Simulation summary

Mn4YSmGe4 [P4/mmm] by DFT-PBE → a-axis length 3.960 Å, unit-cell edge length c 10.89 Å
Sn2Cu5Ag [Pm], +1% biaxial strain in the (001) plane by DFT-PBEsol → calculated energy band gap 0.00 eV
NaCl-type lithium hydride, -1% uniaxial strain along [111] by DFT (LDA) → static dielectric constant ε_0 14.1; vs lab value: unstrained LiH (Fm-3m): static permittivity = 13.2 (298 K, lithium-6 isotope)
rock-salt potassium bromide [Fm-3m] by hybrid DFT (HSE06) → calculated E_g^dir 5.546 eV; vs lab value: band gap = 7.4 eV (rock salt, mostly low-temperature values)